Relaxed structures from a DFT study of a Ge vacancy near the interface of GeO2 on Ge(001)

They can include metastable forms and reference structures, such as a clean host or a free molecule. Learned potentials proposed many of the starting structures, and made any amorphous part.

A periodic cell (Ge123H6O63, charge +2), relaxed in r2SCAN:
192
Lattice="11.3532 0 0 0 11.3532 0 0.4811 -0.3806 28.5721" pbc="T T T"
Ge 8.799 4.062 0.09
O 7.673 2.718 0.167
O 5.84 0.683 0.54
O 8.822 8.188 0.714
Ge 7.324 7.277 0.915
O 3.009 2.758 0.975
H 0.142 5.263 1.148
Ge 2 7.437 1.133
O 7.997 5.546 1.167
Ge 9.902 9.53 1.17
Ge 7.274 1.394 1.315
Ge 3.927 9.045 1.342
Ge 1.97 1.349 1.435
Ge 4.546 3.419 1.41
O 4.284 5.131 1.531
Ge 10.602 4.12 1.618
Ge 8.722 11.174 2.543
Ge 2.956 5.744 2.64
Ge 0.253 8.417 2.564
Ge 5.815 8.223 2.68
Ge 3.151 10.983 2.668
Ge 0.359 2.455 2.869
Ge 8.908 5.295 2.886
Ge 6.072 2.478 3.073
Ge 7.227 9.803 3.999
Ge 10.078 1.177 4.139
Ge 1.687 4.12 4.095
Ge 10.168 7.046 4.057
Ge 1.562 9.809 4.137
Ge 4.413 1.108 4.223
Ge 4.437 6.905 4.218
Ge 7.294 4.146 4.307
Ge 0.207 5.54 5.494
Ge 8.693 8.428 5.469
Ge 8.732 2.639 5.617
Ge 3.048 2.681 5.564
Ge 3.008 8.389 5.564
Ge 5.905 11.128 5.612
Ge 0.15 11.174 5.596
Ge 5.828 5.533 5.671
Ge 7.306 1.222 7.026
Ge 1.583 1.285 6.965
Ge 4.458 4.051 7.045
Ge 10.169 4.117 6.968
Ge 1.609 6.929 6.975
Ge 7.309 7.003 6.955
Ge 4.435 9.762 7.018
Ge 10.094 9.759 7.007
Ge 5.89 2.649 8.443
Ge 0.206 2.699 8.418
Ge 3.019 5.507 8.421
Ge 8.717 5.552 8.352
Ge 0.18 8.336 8.403
Ge 5.883 8.363 8.426
Ge 3.014 11.225 8.381
Ge 8.716 11.184 8.461
Ge 4.421 1.262 9.835
Ge 10.148 1.278 9.848
Ge 7.313 4.135 9.793
Ge 4.461 6.935 9.836
Ge 10.106 6.933 9.834
Ge 1.615 9.782 9.793
Ge 1.609 4.101 9.87
Ge 7.269 9.787 9.877
Ge 8.738 2.753 11.219
Ge 5.876 5.504 11.248
Ge 3.046 8.393 11.23
Ge 0.226 11.186 11.239
Ge 3.045 2.687 11.286
Ge 11.525 5.529 11.261
Ge 8.698 8.354 11.272
Ge 5.805 11.201 11.264
Ge 7.23 1.367 12.549
Ge 1.615 6.975 12.622
Ge 1.65 1.221 12.69
Ge 4.454 4.122 12.716
Ge 10.135 4.123 12.723
Ge 7.259 6.934 12.686
Ge 4.409 9.795 12.743
Ge 10.157 9.778 12.658
Ge 8.648 -0.067 13.861
Ge 0.245 2.651 14.068
Ge 5.887 2.698 14.124
Ge 2.998 5.572 14.071
Ge 8.706 5.577 14.128
Ge 5.814 8.332 14.12
Ge 0.261 8.363 14.11
Ge 3.019 -0.146 14.244
Ge 10.078 1.219 15.346
Ge 7.338 9.829 15.294
Ge 1.659 4.085 15.481
Ge 7.287 4.156 15.543
Ge 10.203 6.941 15.541
Ge 4.557 1.232 15.621
Ge 4.302 7.002 15.601
Ge 1.581 9.766 15.71
Ge 9.193 8.924 16.562
Ge 10.908 10.757 16.717
Ge 8.967 2.864 16.756
Ge 3.38 2.995 16.897
Ge 11.38 5.242 16.869
Ge 5.665 5.443 16.874
Ge 6.056 11.102 16.889
O 10.15 4.044 17.294
Ge 2.996 8.407 17.257
O 4.524 4.224 17.501
H 6.963 0.613 17.761
H 0.609 5.632 18.207
O 6.395 6.425 18.172
O 8.423 8.819 18.168
O 10.793 0.184 18.327
O 8.436 2.164 18.302
O 2.644 2.369 18.385
Ge 4.739 9.716 18.41
O 2.123 7.444 18.538
O 10.718 7.52 19.305
O 3.966 11.055 19.287
O 6.702 3.896 19.558
O 1.131 9.784 19.606
Ge 6.394 7.203 19.744
Ge 0.998 8.045 19.75
Ge 9.228 8.401 19.663
O 5.532 8.726 19.663
Ge 8.229 3.042 19.787
Ge 11.089 10.812 19.883
Ge 2.642 2.961 20.026
O 9.609 4.038 20.123
O 1.092 3.695 20.296
O 3.801 4.248 20.267
O 7.997 7.455 20.444
O 9.745 9.856 20.506
Ge 5.471 4.421 20.709
Ge 3.998 0.221 20.937
O 11.525 0.731 20.971
O 5.674 6.14 20.954
O 2.996 1.643 21.134
O 8.05 1.947 21.141
Ge 10.981 3.95 21.197
O 5.646 0.584 21.412
O 1.316 7.677 21.431
O 10.944 5.529 21.878
O 3.484 10.27 21.975
Ge 6.578 1.899 22.074
O 5.744 3.444 22.148
O 10.771 2.867 22.548
Ge 11.153 1.166 22.616
Ge 0.409 6.819 22.669
O 5.743 8.512 22.791
O 9.86 0.17 23.188
Ge 4.386 9.538 23.267
O 10.381 7.697 23.377
O 6.971 1.553 23.728
O 7.67 6.462 23.659
O 1.128 1.016 23.758
H 3.424 3.367 23.896
O 4.613 6.138 23.871
O 1.593 6.334 23.865
Ge 6.071 7.157 23.87
O 2.517 3.604 24.128
O 3.212 8.619 24.168
O 4.99 10.81 24.323
Ge 9.23 6.867 24.424
Ge 3.129 6.9 24.488
Ge 6.553 0.141 24.643
O 7.89 10.355 24.654
Ge 9.49 -0.239 24.848
Ge 1.623 2.294 24.847
O 10.182 5.421 24.772
O 10.621 9.886 25.355
O 5.965 7.853 25.499
O 11.496 2.938 25.556
H 9.449 0.94 25.802
O 8.824 7.753 25.899
O 2.714 1.5 25.981
Ge 10.858 4.488 26.067
O 3.044 6.616 26.226
O 6.455 0.779 26.282
O 1.826 10.058 26.462
Ge 7.253 8.037 26.636
Ge 11.562 9.45 26.731
O 11.747 7.719 26.796
Ge 2.663 0.114 27.023
O 9.384 4.172 27.011
O 0.757 5.096 27.143
Ge 1.664 6.609 27.31
Ge 5.983 -0.338 27.517
O 7.003 9.573 27.469
O 4.237 10.896 27.533
O 7.07 6.818 27.901
O 10.805 9.976 28.233
O 1.746 0.561 28.46
H 4.855 8.92 28.494

A periodic cell (Ge123H6O63, charge +1, net moment 1 μB), relaxed in r2SCAN:
192
Lattice="11.3532 0 0 0 11.3532 0 0.4811 -0.3806 28.5721" pbc="T T T"
O 7.8 2.624 0.132
Ge 8.827 4.04 0.105
O 5.892 0.599 0.572
O 8.794 8.21 0.713
Ge 4.56 3.554 0.811
Ge 7.311 7.267 0.93
O 2.927 2.897 1.194
H 0.152 5.266 1.201
O 7.996 5.542 1.173
Ge 1.994 7.435 1.186
Ge 9.863 9.555 1.198
Ge 7.221 1.467 1.383
Ge 3.908 9.065 1.365
Ge 1.983 1.425 1.459
O 4.279 5.2 1.463
Ge 10.6 4.128 1.663
Ge 2.988 5.678 2.605
Ge 0.227 8.434 2.576
Ge 8.669 11.208 2.564
Ge 5.798 8.221 2.692
Ge 3.142 11.024 2.674
Ge 0.329 2.435 2.898
Ge 5.859 2.697 2.897
Ge 8.88 5.291 2.906
Ge 7.217 9.799 4.008
Ge 1.685 4.107 4.087
Ge 10.157 7.043 4.062
Ge 1.563 9.822 4.132
Ge 4.456 1.167 4.168
Ge 10.052 1.163 4.161
Ge 4.425 6.875 4.21
Ge 7.25 4.103 4.276
Ge 3.053 2.668 5.546
Ge 0.207 5.531 5.485
Ge 3.006 8.382 5.548
Ge 8.683 8.424 5.474
Ge 8.705 2.639 5.607
Ge 0.148 11.172 5.602
Ge 5.886 11.153 5.583
Ge 5.839 5.525 5.662
Ge 7.29 1.221 7.019
Ge 1.585 1.288 6.959
Ge 4.448 4.053 7.031
Ge 10.152 4.114 6.954
Ge 1.6 6.931 6.965
Ge 7.3 6.998 6.955
Ge 4.432 9.772 6.994
Ge 10.086 9.758 7.007
Ge 8.711 5.549 8.348
Ge 5.877 2.65 8.434
Ge 0.198 2.7 8.405
Ge 3.013 5.508 8.41
Ge 0.173 8.333 8.399
Ge 5.872 8.369 8.412
Ge 3.009 11.221 8.372
Ge 8.705 11.186 8.454
Ge 4.413 1.26 9.828
Ge 10.142 1.278 9.838
Ge 7.304 4.132 9.785
Ge 4.454 6.938 9.825
Ge 10.1 6.93 9.83
Ge 1.609 9.78 9.786
Ge 1.601 4.102 9.859
Ge 7.26 9.785 9.869
Ge 8.731 2.751 11.212
Ge 5.868 5.504 11.239
Ge 3.039 8.391 11.224
Ge 0.219 11.186 11.231
Ge 3.037 2.685 11.277
Ge 11.52 5.526 11.256
Ge 8.69 8.353 11.266
Ge 5.799 11.2 11.258
Ge 7.226 1.362 12.542
Ge 1.61 6.972 12.618
Ge 1.642 1.22 12.684
Ge 4.448 4.12 12.707
Ge 10.129 4.121 12.717
Ge 7.252 6.931 12.68
Ge 4.403 9.793 12.737
Ge 10.151 9.777 12.652
Ge 8.643 -0.069 13.859
Ge 0.239 2.647 14.064
Ge 5.883 2.695 14.115
Ge 2.993 5.568 14.068
Ge 8.699 5.574 14.122
Ge 5.808 8.331 14.116
Ge 0.255 8.362 14.105
Ge 3.013 -0.149 14.239
Ge 10.074 1.216 15.346
Ge 7.334 9.826 15.292
Ge 1.653 4.08 15.479
Ge 7.282 4.151 15.538
Ge 10.195 6.939 15.535
Ge 4.552 1.23 15.613
Ge 4.297 6.998 15.598
Ge 1.576 9.763 15.708
Ge 9.188 8.921 16.561
Ge 10.904 10.754 16.718
Ge 8.964 2.862 16.756
Ge 3.377 2.991 16.893
Ge 11.374 5.241 16.864
Ge 5.661 5.438 16.869
Ge 6.051 11.101 16.885
O 10.144 4.045 17.297
Ge 2.991 8.402 17.255
O 4.518 4.223 17.503
H 6.954 0.611 17.763
H 0.603 5.634 18.201
O 6.402 6.409 18.171
O 8.422 8.814 18.171
O 10.789 0.179 18.332
O 8.441 2.159 18.306
O 2.654 2.355 18.385
Ge 4.737 9.707 18.404
O 2.123 7.445 18.548
O 10.719 7.521 19.312
O 3.962 11.038 19.293
O 6.704 3.883 19.562
O 1.127 9.785 19.618
Ge 6.395 7.193 19.74
Ge 9.226 8.398 19.665
O 5.533 8.715 19.656
Ge 8.234 3.034 19.792
Ge 0.998 8.046 19.759
Ge 11.084 10.813 19.89
Ge 2.645 2.942 20.026
O 9.61 4.036 20.132
O 1.091 3.669 20.287
O 3.802 4.229 20.274
O 7.997 7.447 20.442
O 9.738 9.854 20.509
Ge 5.473 4.408 20.713
Ge 4.006 0.206 20.942
O 5.672 6.129 20.949
O 11.518 0.733 20.976
O 2.996 1.623 21.134
O 8.058 1.942 21.149
Ge 10.988 3.943 21.199
O 5.656 0.586 21.394
O 1.318 7.684 21.44
O 10.971 5.527 21.865
O 3.504 10.254 21.984
Ge 6.584 1.889 22.081
O 5.752 3.437 22.153
Ge 11.169 1.168 22.629
O 10.774 2.866 22.553
Ge 0.42 6.814 22.68
O 5.753 8.491 22.796
O 9.887 0.165 23.209
Ge 4.404 9.522 23.28
O 10.383 7.681 23.378
O 6.973 1.543 23.734
O 7.681 6.439 23.659
O 1.158 1.028 23.75
H 3.465 3.384 23.931
O 4.616 6.124 23.875
O 1.607 6.328 23.869
Ge 6.08 7.135 23.877
O 2.545 3.608 24.118
O 3.226 8.61 24.181
O 5.013 10.802 24.321
Ge 9.24 6.847 24.434
Ge 3.138 6.89 24.512
O 7.913 10.349 24.646
Ge 6.574 0.131 24.661
O 10.202 5.409 24.778
Ge 9.51 -0.246 24.87
Ge 1.655 2.3 24.851
O 10.636 9.88 25.381
O 5.974 7.827 25.501
O 11.527 2.943 25.555
H 9.458 0.937 25.817
O 8.828 7.734 25.9
O 2.757 1.5 25.964
Ge 10.883 4.487 26.086
O 3.054 6.606 26.243
O 6.487 0.769 26.294
O 1.837 10.087 26.485
Ge 7.258 8.012 26.647
O 11.779 7.728 26.797
Ge 11.581 9.457 26.765
Ge 2.69 0.137 27.044
O 9.413 4.158 27.022
O 0.777 5.103 27.156
Ge 1.684 6.619 27.353
O 7.017 9.557 27.445
Ge 6.016 -0.344 27.54
O 4.266 10.91 27.527
O 7.071 6.795 27.905
O 10.822 9.982 28.262
O 1.785 0.634 28.46
H 4.838 8.92 28.512

A periodic cell (Ge123H6O63, charge +2), relaxed in r2SCAN:
192
Lattice="11.3532 0 0 0 11.3532 0 0.4811 -0.3806 28.5721" pbc="T T T"
O 7.804 2.621 0.117
Ge 8.828 4.04 0.087
O 5.9 0.582 0.573
Ge 4.528 3.572 0.681
O 8.797 8.207 0.722
Ge 7.312 7.265 0.919
O 2.942 2.894 1.242
H 0.156 5.259 1.198
O 7.995 5.542 1.171
Ge 1.986 7.434 1.18
Ge 9.852 9.567 1.189
Ge 7.196 1.496 1.374
O 4.269 5.193 1.425
Ge 3.902 9.062 1.358
Ge 1.985 1.425 1.457
Ge 10.595 4.127 1.655
Ge 2.992 5.662 2.583
Ge 0.222 8.439 2.571
Ge 8.652 11.22 2.566
Ge 5.797 8.213 2.676
Ge 3.149 11.023 2.67
Ge 0.321 2.429 2.886
Ge 5.823 2.74 2.87
Ge 8.873 5.286 2.898
Ge 10.157 7.039 4.048
Ge 7.214 9.792 3.994
Ge 4.48 1.174 4.144
Ge 1.688 4.094 4.071
Ge 1.569 9.816 4.12
Ge 10.053 1.155 4.153
Ge 4.434 6.857 4.191
Ge 7.247 4.078 4.265
Ge 3.058 2.657 5.535
Ge 0.211 5.524 5.473
Ge 3.014 8.366 5.535
Ge 8.685 8.415 5.468
Ge 8.713 2.622 5.611
Ge 5.898 11.145 5.579
Ge 0.157 11.162 5.598
Ge 5.848 5.517 5.657
Ge 1.584 1.287 6.949
Ge 10.151 4.115 6.942
Ge 1.599 6.928 6.949
Ge 7.299 6.996 6.949
Ge 7.287 1.217 7.014
Ge 4.447 4.051 7.017
Ge 4.429 9.771 6.976
Ge 10.083 9.758 6.993
Ge 8.715 5.548 8.349
Ge 0.199 2.697 8.402
Ge 5.872 2.651 8.435
Ge 3.012 5.508 8.408
Ge 0.175 8.332 8.396
Ge 5.872 8.368 8.408
Ge 3.007 11.215 8.37
Ge 8.708 11.178 8.461
Ge 4.41 1.257 9.822
Ge 10.142 1.279 9.832
Ge 7.301 4.132 9.779
Ge 4.449 6.941 9.816
Ge 10.102 6.932 9.823
Ge 1.605 9.78 9.779
Ge 1.6 4.102 9.851
Ge 7.256 9.781 9.864
Ge 8.728 2.751 11.218
Ge 5.87 5.508 11.243
Ge 3.037 8.39 11.232
Ge 0.218 11.184 11.24
Ge 3.033 2.682 11.284
Ge 11.525 5.528 11.263
Ge 8.693 8.349 11.274
Ge 5.798 11.2 11.265
Ge 7.228 1.358 12.543
Ge 1.609 6.974 12.621
Ge 1.641 1.217 12.686
Ge 4.448 4.12 12.701
Ge 10.129 4.123 12.713
Ge 7.249 6.936 12.682
Ge 4.399 9.796 12.736
Ge 10.153 9.772 12.653
Ge 8.643 -0.073 13.875
Ge 0.239 2.653 14.079
Ge 5.884 2.695 14.124
Ge 2.998 5.567 14.082
Ge 8.702 5.577 14.136
Ge 5.805 8.333 14.13
Ge 0.257 8.36 14.12
Ge 3.01 -0.149 14.255
Ge 10.075 1.218 15.35
Ge 7.327 9.829 15.305
Ge 1.65 4.088 15.486
Ge 7.279 4.155 15.538
Ge 10.191 6.945 15.545
Ge 4.554 1.23 15.617
Ge 4.292 7.007 15.604
Ge 1.575 9.765 15.717
Ge 9.182 8.927 16.582
Ge 10.901 10.763 16.739
Ge 8.958 2.86 16.771
Ge 3.376 2.993 16.91
Ge 11.372 5.247 16.888
Ge 5.665 5.446 16.888
Ge 6.046 11.104 16.905
O 10.147 4.04 17.286
Ge 2.989 8.405 17.278
O 4.519 4.228 17.5
H 6.954 0.62 17.772
H 0.595 5.624 18.231
O 6.394 6.428 18.18
O 8.418 8.813 18.186
O 10.789 0.188 18.345
O 8.431 2.163 18.314
O 2.661 2.351 18.394
Ge 4.735 9.712 18.43
O 2.113 7.438 18.547
O 10.716 7.522 19.308
O 3.959 11.045 19.304
O 6.71 3.9 19.568
O 1.124 9.782 19.599
Ge 9.228 8.398 19.681
O 5.536 8.721 19.672
Ge 8.234 3.042 19.806
Ge 6.394 7.196 19.761
Ge 0.994 8.045 19.768
Ge 11.09 10.814 19.904
Ge 2.647 2.944 20.039
O 9.621 4.032 20.12
O 1.091 3.671 20.276
O 3.809 4.23 20.265
O 7.999 7.445 20.454
O 9.743 9.855 20.518
Ge 5.474 4.41 20.724
Ge 4.007 0.21 20.957
O 11.532 0.731 20.985
O 5.666 6.131 20.96
O 2.997 1.628 21.146
O 8.059 1.948 21.158
Ge 10.994 3.947 21.198
O 5.661 0.591 21.389
O 1.315 7.696 21.447
O 10.978 5.538 21.845
O 3.505 10.253 21.988
Ge 6.585 1.89 22.091
O 5.752 3.437 22.16
Ge 11.176 1.173 22.638
O 10.782 2.871 22.551
Ge 0.418 6.816 22.685
O 5.75 8.486 22.794
O 9.89 0.174 23.211
Ge 4.404 9.518 23.285
O 10.377 7.682 23.371
O 6.973 1.543 23.741
O 7.678 6.435 23.655
O 1.168 1.033 23.752
O 4.613 6.119 23.874
O 1.603 6.326 23.87
Ge 6.077 7.129 23.875
H 3.484 3.398 23.961
O 2.557 3.613 24.124
O 3.223 8.606 24.182
O 5.014 10.8 24.321
Ge 9.236 6.845 24.428
Ge 3.138 6.886 24.512
O 7.915 10.346 24.644
Ge 6.575 0.126 24.662
O 10.208 5.411 24.766
Ge 9.509 -0.245 24.87
Ge 1.667 2.304 24.853
O 10.638 9.881 25.376
O 5.971 7.825 25.497
O 11.535 2.945 25.552
H 9.456 0.935 25.821
O 8.828 7.731 25.896
O 2.768 1.502 25.965
Ge 10.886 4.488 26.075
O 3.052 6.604 26.244
O 6.49 0.763 26.297
O 1.839 10.085 26.488
Ge 7.257 8.008 26.639
O 11.773 7.731 26.803
Ge 11.581 9.461 26.76
Ge 2.697 0.135 27.039
O 9.412 4.161 27.009
O 0.771 5.105 27.158
Ge 1.678 6.619 27.346
O 7.015 9.547 27.449
Ge 6.018 -0.352 27.538
O 4.268 10.904 27.534
O 7.075 6.788 27.897
O 10.82 9.989 28.258
O 1.795 0.642 28.456
H 4.835 8.91 28.505

A periodic cell (Ge123H6O63), relaxed in r2SCAN:
192
Lattice="11.3532 0 0 0 11.3532 0 0.4811 -0.3806 28.5721" pbc="T T T"
Ge 8.802 4.045 0.137
O 7.784 2.63 0.153
Ge 4.424 3.655 0.471
O 5.84 0.614 0.596
O 8.784 8.222 0.737
Ge 7.305 7.275 0.954
O 2.855 2.907 1.084
H 0.139 5.262 1.217
O 4.051 5.292 1.181
O 7.987 5.552 1.197
Ge 1.961 7.49 1.22
Ge 9.806 9.612 1.211
Ge 3.901 9.094 1.401
Ge 1.992 1.433 1.461
Ge 7.08 1.585 1.458
Ge 10.585 4.129 1.687
Ge 2.966 5.663 2.532
Ge 8.587 11.277 2.549
Ge 0.19 8.499 2.584
Ge 5.793 8.221 2.712
Ge 3.174 11.068 2.71
Ge 5.628 2.963 2.78
Ge 0.323 2.421 2.899
Ge 8.868 5.285 2.945
Ge 7.228 9.8 4.018
Ge 4.545 1.226 4.143
Ge 1.702 4.09 4.068
Ge 10.167 7.048 4.061
Ge 1.59 9.829 4.136
Ge 10.05 1.137 4.158
Ge 4.446 6.8 4.176
Ge 7.242 4.024 4.262
Ge 3.079 2.65 5.531
Ge 0.224 5.521 5.47
Ge 3.033 8.342 5.515
Ge 8.693 8.419 5.476
Ge 8.726 2.628 5.605
Ge 0.163 11.165 5.603
Ge 5.889 11.159 5.575
Ge 5.881 5.489 5.653
Ge 10.168 4.102 6.947
Ge 7.306 1.212 7.017
Ge 1.599 1.289 6.952
Ge 4.457 4.048 7.024
Ge 1.616 6.921 6.953
Ge 7.309 6.989 6.952
Ge 4.447 9.755 6.971
Ge 10.098 9.753 7.008
Ge 8.726 5.54 8.34
Ge 5.888 2.642 8.425
Ge 0.216 2.697 8.403
Ge 3.028 5.503 8.406
Ge 0.188 8.324 8.39
Ge 5.881 8.362 8.404
Ge 3.022 11.205 8.353
Ge 8.716 11.182 8.454
Ge 4.427 1.245 9.816
Ge 10.158 1.273 9.834
Ge 7.317 4.123 9.778
Ge 4.469 6.932 9.821
Ge 10.116 6.919 9.824
Ge 1.624 9.772 9.778
Ge 1.618 4.094 9.858
Ge 7.274 9.775 9.864
Ge 8.744 2.744 11.207
Ge 5.883 5.496 11.233
Ge 3.053 8.385 11.22
Ge 0.234 11.178 11.225
Ge 3.054 2.673 11.271
Ge 11.535 5.518 11.254
Ge 8.705 8.344 11.26
Ge 5.813 11.191 11.253
Ge 7.24 1.355 12.538
Ge 1.622 6.968 12.616
Ge 10.165 9.771 12.646
Ge 1.655 1.212 12.681
Ge 4.463 4.112 12.7
Ge 10.142 4.114 12.714
Ge 7.265 6.924 12.676
Ge 4.415 9.787 12.734
Ge 8.659 -0.075 13.856
Ge 0.251 2.639 14.061
Ge 5.897 2.688 14.111
Ge 3.006 5.56 14.061
Ge 8.711 5.568 14.12
Ge 5.82 8.324 14.113
Ge 0.266 8.358 14.104
Ge 3.025 -0.155 14.238
Ge 10.086 1.211 15.349
Ge 7.347 9.82 15.289
Ge 1.665 4.075 15.475
Ge 7.295 4.144 15.538
Ge 10.205 6.934 15.534
Ge 4.564 1.226 15.611
Ge 4.307 6.99 15.595
Ge 1.586 9.759 15.711
Ge 9.2 8.917 16.562
Ge 10.915 10.751 16.727
Ge 8.977 2.859 16.759
Ge 3.389 2.988 16.89
Ge 11.386 5.237 16.859
Ge 5.672 5.432 16.865
Ge 6.063 11.096 16.88
O 10.159 4.04 17.305
Ge 2.999 8.394 17.257
O 4.528 4.219 17.507
H 6.964 0.601 17.766
H 0.617 5.637 18.195
O 6.416 6.404 18.168
O 8.43 8.811 18.173
O 10.793 0.177 18.344
O 8.453 2.158 18.312
O 2.662 2.35 18.382
Ge 4.747 9.702 18.396
O 2.136 7.448 18.566
O 10.728 7.522 19.317
O 3.971 11.033 19.286
O 6.708 3.878 19.562
O 1.131 9.789 19.63
Ge 6.402 7.188 19.736
Ge 9.233 8.395 19.667
O 5.546 8.713 19.652
Ge 8.24 3.032 19.797
Ge 1.006 8.05 19.772
Ge 11.086 10.814 19.904
Ge 2.648 2.932 20.025
O 9.61 4.039 20.142
O 1.089 3.652 20.282
O 3.803 4.221 20.278
O 8.004 7.44 20.442
O 9.739 9.85 20.517
Ge 5.475 4.405 20.711
Ge 4.013 0.198 20.936
O 5.669 6.126 20.939
O 11.515 0.728 20.998
O 2.996 1.61 21.129
O 8.063 1.942 21.157
Ge 10.994 3.942 21.202
O 5.662 0.594 21.376
O 1.315 7.696 21.456
O 10.992 5.53 21.856
O 3.516 10.239 21.969
Ge 6.586 1.888 22.087
O 5.76 3.44 22.154
O 10.775 2.872 22.559
Ge 11.168 1.173 22.652
Ge 0.425 6.814 22.695
O 5.757 8.486 22.809
O 9.875 0.186 23.229
Ge 4.406 9.52 23.281
O 10.381 7.671 23.387
O 6.963 1.546 23.741
O 7.682 6.442 23.684
O 1.157 1.038 23.771
O 4.621 6.132 23.906
O 1.619 6.322 23.869
Ge 6.084 7.143 23.909
H 3.48 3.382 24.052
O 2.547 3.597 24.179
O 3.223 8.612 24.177
O 5.003 10.823 24.294
Ge 9.243 6.846 24.461
Ge 3.138 6.897 24.537
O 7.898 10.351 24.641
Ge 6.562 0.135 24.675
O 10.206 5.41 24.8
Ge 9.495 -0.25 24.886
Ge 1.641 2.294 24.902
O 10.619 9.868 25.371
O 5.981 7.854 25.52
O 11.503 2.942 25.575
H 9.439 0.923 25.845
O 8.828 7.745 25.916
O 2.723 1.489 26.024
Ge 10.878 4.492 26.123
O 6.478 0.772 26.304
O 3.046 6.626 26.264
O 1.806 10.073 26.449
Ge 7.262 8.03 26.676
O 11.762 7.713 26.787
Ge 11.556 9.442 26.766
Ge 2.675 0.089 27.067
O 9.407 4.177 27.053
O 0.794 5.102 27.166
Ge 1.679 6.632 27.387
O 7.038 9.582 27.458
O 4.268 10.844 27.46
Ge 6.009 -0.333 27.565
O 7.074 6.806 27.92
O 10.778 9.979 28.243
O 1.774 0.494 28.507
H 4.85 8.923 28.549
